{"compound": "aqueous-phase [Ce(NH₃)(OH)(H₂O)₇]3+", "system": "capped square antiprismatic, singlet", "method": "ωB97M-V/SMD//B3LYP-D4 with no outer waters", "WBI of the Ce–N bond to ammonia": 0.47, "Wiberg bond order of the Ce–hydroxide bond": 1.37, "lowest Ce–OH2 Wiberg bond index": 0.33, "Ce–H₂O Wiberg bond order (highest value)": 0.38}
{"compound": "single gas-phase pair of neutral He and F atoms", "system": "lowest state found, impact parameter b = 0, vs. E_cm", "method": "scalar-relativistic PBE0", "remark": "not checked against measurements", "distance of closest approach at 1000 eV [Å]": 0.1308, "distance of closest approach at 3000 eV [Å]": 0.0605}
{"compound": "amorphous In-Ga-Zn oxide (In:Ga:Zn = 2:3:1)", "system": "O atom (bonded to 1 In and 2 Ga; 2.45 Å from the defect) at interstitial H (charge -1; as H on metal; nearest metals Zn at 1.6 Å, Ga at 1.9 Å, Zn at 2.3 Å, Ga at 2.8 Å and Ga at 3.0 Å)", "method": "LAK on r2SCAN geometries", "remark": "such values missed their lab check; a learned potential made the glass; usually not the lowest form at this charge", "¹⁷O QCC (C_Q) [MHz]": 5.21}
{"compound": "RuYSi", "space_group": "Pnma", "system": "geometry optimized at the r²SCAN level, axis convention b < a < c", "method": "r2SCAN + Boltzmann transport with a constant mean free path", "remark": "this method missed its lab check; so anisotropic that a polycrystal's value can lie far from the mean", "low-field ordinary Hall constant at 295 K for a field applied along the a direction (positive if hole-like) [×10⁻¹⁰ m³/C]": 4.01, "ordinary R_H (B ∥ b, B → 0, 295 K) [×10⁻¹⁰ m³/C]": 9.26, "low-field ordinary Hall coefficient R_H at 295 K for B ∥ c [×10⁻¹⁰ m³/C]": 5.89, "orientation-averaged normal Hall coefficient at 295 K (low field, negative for n-type conduction) [×10⁻¹⁰ m³/C]": 6.39}
{"compound": "gas-phase reaction HfCpCl3 + Si(CH3)(OSiH3)3 → Hf(CH3)Cl3 + Si(OSiH3)3(cyclo[CHCHCHCHCH])", "system": "second reactant: a molecular model of a methyl; surface modeled: a low-k organosilicate", "method": "ωB97M-V//ωB97X-D3(BJ)", "remark": "not checked against measurements", "enthalpy of reaction at 298 K [kJ mol⁻¹]": 182.3, "free enthalpy of reaction Δ_rG at 100 °C and 1 bar [kJ mol⁻¹]": 179.1, "free enthalpy of reaction Δ_rG at 200 °C and 1 bar [kJ mol⁻¹]": 178.3, "free enthalpy of reaction Δ_rG at 300 °C and 1 bar [kJ mol⁻¹]": 177.4, "free enthalpy of reaction Δ_rG at 400 °C and 1 bar [kJ mol⁻¹]": 176.5}
{"compound": "the reaction Nb(CH3O)5* + H* → Nb(CH3O)4* + CH3OH* on Si-terminated NbSi2(10-12)", "method": "rev-vdW-DF2", "remark": "the barrier may be far too high, as the path may not begin at the reactant's lowest pose", "r(Nb···O) of the scissile bond in the transition structure [Å]": 2.35, "O-H separation at the saddle point for the nascent bond [Å]": 1.26, "magnitude of the imaginary frequency at the transition state in the rigid-slab approximation [1/cm]": 1170, "total net Bader charge of the adsorbed species in the TS geometry [e]": -1.35, "ZPE correction to the forward barrier [eV]": -0.07}
{"compound": "2H-WS2", "space_group": "P63/mmc", "system": "Na on W's site", "method": "r2SCAN+rVV10 with HSE06 band edges", "highest stable charge state [e]": 0.00}
{"compound": "bare Ir(111)", "system": "N atom (bonded to 3 C, and to Ir of the surface) of intact adsorbed NMe3, coverage 0.98 per nm²", "method": "r2SCAN ΔSCF on r2SCAN+rVV10 geometries", "remark": "not checked against measurements", "core-level N 1s binding-energy shift (relative to N bonded to 3 C in gaseous NMe3, after adding the adsorbate-free surface's work function) [eV]": 0.82, "initial-state part of the N 1s shift (relative to N bonded to 3 C in gaseous NMe3, after adding the adsorbate-free surface's work function) [eV]": 3.77, "final-state (screening) part of the N 1s shift (relative to N bonded to 3 C in gaseous NMe3, after adding the adsorbate-free surface's work function) [eV]": -2.95}
{"compound": "wurtzite AlN", "space_group": "P6₃mc", "system": "substitutional silver impurity at the aluminum site (AgAl)", "method": "DD-RSH-CAM", "zero-phonon line energy E_ZPL for capture of an electron by the defect with charge -1 [eV]": 3.41, "relaxation energy for electron capture in charge state -1 [eV]": 0.64, "mean energy of the phonons coupled to electron capture by a center of charge -1 [meV]": 77, "lower-bound Huang-Rhys factor for capture of an electron by the defect with charge -1": 8.3, "classical activation energy for non-radiative electron capture by a centre of charge -1 [eV]": 3.02, "free-to-bound emission peak (radiative electron capture, initial q = -1) [eV]": 2.77}
{"compound": "organosilicate glass (SiCOH) with CH2 as a quarter of its bridges (modelled as Si32C16O48H32)", "system": "reaction Si-C + H2 → Si-H + H-C of one molecule with one Si-C bond, at one 1.88 Å bond picked as typical, with the attacked Si bonded to 2 O and 2 C, and the leaving C to 2 H and 2 Si at angles of 107°, 108° and 118° to the bond, in the product", "method": "r2SCAN+rVV10", "remark": "the glass is a bond-switching model", "Bader charge on Si at the site of attack [e]": 3.01, "partial charge (Bader) on the leaving C [e]": -0.76, "q_Bader(attacking H of the molecule) [e]": -0.67, "net Bader charge on the transferring H [e]": 0.01}
{"compound": "the gas-phase reaction P(tBu)3 → PH(tBu)2 + Me2C=CH2", "method": "PBE0-D3(BJ)", "remark": "not checked against measurements", "single-step enthalpy barrier at 298 K [kJ mol⁻¹]": 261.6, "ΔS^‡ for one step at 298 K, 1 bar [J/(mol K)]": 19}
{"compound": "perovskite SrTiO3 with 1 Ba for Sr in 4 formula units", "system": "(001) film at +1% biaxial strain, space group Pm", "method": "DFT (LDA)", "remark": "not checked against measurements; for one orientation of the dopants", "elastic strain energy relative to the stress-free state [meV per formula unit]": 9.8, "in-plane stress (σ_xx + σ_yy)/2 (tensile positive) [GPa]": 2.6}
{"compound": "amorphous TiO2 with 4.1 OH per nm²", "system": "reaction O-[C4H12NSi]* + Ti(NMe2)4 → O-Ti(NMe2)3* + [C4H12NSi]NMe2* (Ti(NMe2)4 = tetrakis(dimethylamido)titanium) at a full inhibitor layer of bis(dimethylamino)dimethylsilane (bound by SiMe2(NMe2)2 + H* → SiC4H12N* + C2H7N; 2.0 per nm²), less one molecule per cell,, 1.46 nm² cell", "method": "r2SCAN+rVV10", "remark": "not checked against measurements; one patch of a glass that a learned potential made", "final-state energy with products adsorbed, relative to reactants at infinite separation [eV]": -1.07}
{"compound": "P(NCO)₂⁻ + NCO channel of dissociative attachment to P(NCO)₃ in the gas phase", "method": "ωB97M-V//ωB97X-D3(BJ)", "remark": "not checked against measurements", "thermodynamic threshold (T = 0 K) [eV]": 1.94}
{"compound": "amorphous SiO2", "system": "reaction Si-O + H2 → Si-H + H-O of one molecule with one Si-O bond, at one 1.64 Å bond picked for a low product, with the attacked Si bonded to 4 O, and the leaving O to 2 Si at an angle of 157° to the bond", "method": "PBE0-D3(BJ) on r2SCAN+rVV10 geometries", "remark": "not checked against measurements; a learned potential made the glass", "insertion energy of the intact molecule from the gas phase to a site beside the bond in the empty glass [eV]": 0.08}
{"compound": "reaction C₂F₅CH₂OH(g) + e⁻ → C₂F₅(g) + CH₂OH⁻(g)", "system": "parent molecule: 2,2,3,3,3-pentafluoro-1-propanol", "method": "r2SCAN-D4//ωB97X-D3(BJ)", "remark": "not checked against measurements", "thermodynamic threshold (T = 0 K) [eV]": 3.99}
{"compound": "oxygen vacancy complexed with nitrogen in the vicinity of the interface of amorphous Al₂O₃ with bixbyite-type In₂O₃(001)", "system": "0.1 Å into the a-Al₂O₃ from interface 1", "method": "DFT-r2SCAN", "remark": "one site in one model; one charge is only metastable; includes a wider rearrangement of the stack; the same calculation in HSE06 missed its lab check", "E_V-referenced ε(+2/+1) of bixbyite In₂O₃ [eV]": 2.09}
{"compound": "monoclinic HfO₂", "system": "hafnium vacancy (VHf), minimum-energy configuration at every charge state", "method": "DD-r2SCAN", "remark": "a doubtful state; not checked against measurements", "Ω_rel for q = -4 with E_F at the valence-band maximum [Å³]": 11.5, "relaxation volume at charge -4, Fermi level at the bottom of the conduction band [Å³]": 6.5, "dΔE_f/dε for (001) in-plane biaxial strain (positive in tension), q = -4, ε_F = 0 at the VBM [meV/%]": -271, "rate of change of formation energy with axial tensile strain, stress applied along [100] only, charge -4, electron chemical potential at the valence band maximum [meV/%]": -213}
{"compound": "C", "space_group": "Fd-3m", "system": "Ti on C's site, in its lowest form at each charge", "method": "DFT-r2SCAN", "lowest principal value of the defect elastic dipole, q = -1, Fermi energy at the valence-band maximum (expansion positive) [eV]": 32.7, "middle eigenvalue of the elastic dipole tensor, charge state -1, E_F at the valence band maximum (positive for lattice expansion) [eV]": 32.7, "P_1 in the -1 charge state for E_F = E_v (elastic dipole principal values ordered P_1 ≥ P_2 ≥ P_3, positive for dilatation of the crystal) [eV]": 41.0}
{"compound": "zinc-blende SiGe", "space_group": "F-43m", "system": "vacancy of Si, an ordered alloy, charge -3, spin 1/2, about C2v symmetry, nucleus: Si with 4 Ge at 2.41 to 2.47 Å, 2.47 Å from the atom with the most spin, mean of 2 alike", "method": "DFT-HSE06", "remark": "the isotropic part lacks core polarization", "²⁹Si A-tensor principal component of least magnitude [MHz]": -47.8, "middle principal silicon-29 HFC value by magnitude [MHz]": -49.8, "largest-magnitude principal component of A(²⁹Si) [MHz]": -70.4}
{"compound": "gas-phase reaction Sn(CF3)Cl3 → Sn(CF3)Cl2 + Cl", "method": "a collision-limit estimate on ωB97M-V//PBE0-D3(BJ)", "remark": "not checked against measurements", "upper-limit estimate of log10(k_∞ / s⁻¹) at T = 200 °C": -21.7, "upper-limit estimate of log10(k_∞ / s⁻¹) at T = 300 °C": -14.8, "upper-limit estimate of log10(k_∞ / s⁻¹) at T = 400 °C": -10.0}
{"compound": "Cu substituting for one Sc atom at a depth of 4.9 Å in Al/Sc-terminated Al₃Sc(111)", "method": "r2SCAN+rVV10 on rescaled rev-vdW-DF2 geometries", "remark": "the same calculation in rev-vdW-DF2 missed its lab check on pure metals", "formation energy of substitutional Cu on the Sc site (referenced to the elemental solids) [eV]": 2.80}
{"compound": "gas-phase abstraction Ni(tmeda)Cl2 + CH3 → Ni(CH3N(CH3)CH2CHN(CH3)CH3)Cl2 + CH4", "system": "tmeda: tetramethylethylenediamine", "method": "transition-state theory with Eckart tunneling on PBE0-D3(BJ)//ωB97X-D3(BJ)", "remark": "not checked against measurements; spin-contaminated", "log10 k_HPL at 100 °C (k in cm³/molecule/s)": -16.5, "log10 k_HPL at 200 °C (k in cm³/molecule/s)": -16.0, "log10 k_HPL at 300 °C (k in cm³/molecule/s)": -15.6, "log10 k_HPL at 400 °C (k in cm³/molecule/s)": -15.2}
{"compound": "aqueous cleavage of the Ga-O bond of Ga(OH)2(H2O)-OGa(OH)2(H2O) (a cluster model of Ga2O3) by oxalic acid", "system": "extra explicit waters: 3, etchant: 1 M, path: new group binds to the metal first", "method": "PBE0-D3(BJ)/SMD//B3LYP-D4", "remark": "this method missed its lab check; includes the metal's uptake of water; the metal may hold too few waters; forms with a further bridge, which can be much lower, were left out", "free energy of the pre-reaction complex with respect to the isolated reactants at 25 °C [kJ mol⁻¹]": -15.3, "relative Gibbs energy of TS1 (Ga-O formation, 25 °C, separated reactants taken as zero) [kJ mol⁻¹]": -1.9, "Gibbs free energy of the first intermediate (bond intact, new non-water ligand on the metal) relative to the separated reactants at 25 °C [kJ mol⁻¹]": -29.0, "ΔG of the second intermediate vs. separated reactants (bond intact, new ligand other than H2O on the metal, 25 °C) [kJ mol⁻¹]": -71.7, "G(TS3, Ga-O breaking + H transfer) − G(separated reactants) at 25 °C [kJ mol⁻¹]": -20.0, "ΔG(separated reactants → product complex) at 25 °C [kJ mol⁻¹]": -54.9}
{"compound": "beta-Ga2O3", "space_group": "C2/m", "system": "Se on O's site, on the 4i site with 3 Ga neighbours at a mean 1.91 Å", "method": "DD-RSH-CAM", "remark": "this charge state isn't settled", "distance between Se and its nearest neighbor O in the +6 charge state [Å]": 1.68, "magnitude of the Se displacement from its lattice site for defect charge +6 [Å]": 1.71, "distance between Se and its nearest neighbor O in the +4 charge state [Å]": 1.76, "magnitude of the Se displacement from its lattice site for defect charge +4 [Å]": 0.84, "distance between Se and its nearest neighbor O in the +2 charge state [Å]": 1.80, "magnitude of the Se displacement from its lattice site for defect charge +2 [Å]": 0.73}
{"compound": "electron-induced loss of a singly charged hydrogen cation from gas-phase AsH(OH) leaving neutral As(OH) and 2 free electrons", "method": "B2GP-PLYP-D3(BJ)//ωB97X-D3(BJ)", "remark": "not checked against measurements", "thermodynamic threshold (T = 0 K) [eV]": 16.31}
{"compound": "a-GaZnO (Ga:Zn = 1:1)", "system": "O atom (bonded to 3 Ga; 4.00 Å from the defect) at interstitial H (charge -1; as a hydroxyl; nearest metals Zn at 2.5 Å, Ga at 2.6 Å, Zn at 2.6 Å, Zn at 2.6 Å and Zn at 2.6 Å)", "method": "HSE06 on r2SCAN geometries", "remark": "such values missed their lab check; a learned potential made the glass; it may ionize in a larger cell; metals trap two of the electrons, and in HSE06 such forms are almost never as stable as charge +1; includes a lasting rearrangement of the glass", "¹⁷O QCC (C_Q) [MHz]": 6.05}
{"compound": "bare (0001) surface of hexagonal La₂O₃", "system": "reaction La(hfac)* + Hhfac(g) → La(hfac)2* + H* (on O) at a top La atom (originally bonded to 6 O), A = 1.20 nm² per surface cell", "method": "ωB97M-V//r2SCAN+rVV10", "remark": "not checked against measurements", "ligand uptake energy (negative = exothermic) [eV]": -3.04}
{"compound": "dissociative electron attachment to gas-phase FeI(CO)₄ yielding I⁻ and Fe(CO)₄", "method": "r2SCAN-D4//ωB97X-D3(BJ)", "remark": "not checked against measurements; a ground state's spin is unsure", "thermodynamic threshold (T = 0 K) [eV]": -0.82}
{"compound": "a-InGaZnO₄ (cooling rate 270 K/ps)", "system": "Zn atom (bonded to 4 O at 2.00 to 2.10 Å), pristine structure from quench run 5", "method": "HSE06 on r2SCAN geometries", "remark": "such values missed their lab check; a learned potential made the glass", "⁶⁷Zn NMR quadrupolar coupling parameter C_Q [MHz]": 15.7}
{"compound": "SiH2OC(CH3)(CHC(CH3)(O)) adsorbed on Si-terminated MnP-type RhSi(011) (axes b < a < c)", "method": "rev-vdW-DF2", "adsorbate net charge from Bader charge analysis [e]": -1.02, "ΔΦ upon adsorption (1 adsorbate per 1.58 nm²) [eV]": -0.08, "highest harmonic vibrational frequency of the adsorbate [1/cm]": 3063}
{"compound": "amorphous 1:3:2 indium-gallium-zinc oxide", "system": "Ga atom (bonded to 4 O; 3.61 Å from the defect) at an O vacancy holding one H (charge -1; as H on metal; the missing O was bonded to 1 In and 2 Ga; nearest metals Ga at 1.5 Å, Ga at 1.7 Å, In at 2.7 Å, Zn at 3.1 Å and In at 3.5 Å)", "method": "LAK on r2SCAN geometries", "remark": "such values missed their lab check; a learned potential made the glass; metals trap two of the electrons, and in HSE06 such forms are almost never as stable as charge +1", "C_Q (e²qQ/h) of ⁷¹Ga [MHz]": 17.1}